DFT results

With HSE06 hybrid DFT, we obtain for a (100)-oriented surface of tetragonal Pt₇MnSi₂ (I4/mmm) (3.9-Å-thick slab) (remark: not the ground state) an average DOS within approximately ±0.2 eV of the Fermi level of 0.269 states/eV per atom, a spin polarization near the Fermi level of -11.82 % and a largest local magnetic moment (spin contribution) of 4.456 μB.
Calculations on a (100) film of Ta4Rh5 (about 8 Å thick ({110} on the underlying cubic axes), with Ru for the outermost Rh) with r2SCAN meta-GGA yield an average DOS within approximately ±0.2 eV of the Fermi level of 0.793 states/eV per atom.
With DFT (PBEsol), we obtain for the (110) surface of Mg5Rh4In (P4/mmm) (8.8 Å film) an average DOS within approximately ±0.2 eV of the Fermi level of 0.700 states/eV per atom.
Calculations on the (010) surface of UReB4 (Cmmm) (4.6 Å film) with r2SCAN meta-GGA yield an average DOS within approximately ±0.2 eV of the Fermi level of 0.664 states/eV per atom.
Calculations on a (112̄0)-oriented surface of trigonal Al₂WV₃C₂ (P3m1) (5.8-Å-thick slab) with r2SCAN meta-GGA yield an average DOS within approximately ±0.2 eV of the Fermi level of 0.664 states/eV per atom.
With WC, we obtain for a (101̄0)-oriented surface of hexagonal Cu₃Co₂Ti₃ (P6̄2m) (16.8-Å-thick slab) an average DOS within approximately ±0.2 eV of the Fermi level of 0.785 states/eV per atom.
Calculations on a two-dimensional crystal of monoclinic TaSn₂TiS₈ (P2/m) (thickness of 2 layers) with r2SCAN+D3(BJ)-ATM (remark: doubtful) yield an average DOS within approximately ±0.2 eV of the Fermi level of 0.170 states/eV per atom.
With HSE06 hybrid DFT, we obtain for epsilon-SnCu₃ (Pmmn) an average DOS within approximately ±0.2 eV of the Fermi level of 0.217 states/eV per atom.
Calculations on tetragonal RhMnHf₂ (P4/mmm) with r2SCAN meta-GGA yield an average DOS within approximately ±0.2 eV of the Fermi level of 0.223 states/eV per atom, a G_VRH of 87.26 GPa, a VRH-averaged elastic modulus E of 226.9 GPa, a C11 of 342.4 GPa, a C12 of 111.3 GPa and a C13 of 110.9 GPa.
Calculations on tetragonal In₂MgSr₂ (P4/mbm) with r2SCAN meta-GGA yield an average DOS within approximately ±0.2 eV of the Fermi level of 0.698 states/eV per atom.
Calculations on a (100)-oriented surface of orthorhombic rhodium monoarsenide (Pnma) (14.1-Å-thick slab) with DFT (PBEsol) yield an average DOS within approximately ±0.2 eV of the Fermi level of 0.568 states/eV per atom.
Calculations on the (10-10) surface of ZrPtSi (P63mc) (14.6 Å film) with MVS yield an average DOS within approximately ±0.2 eV of the Fermi level of 0.409 states/eV per atom.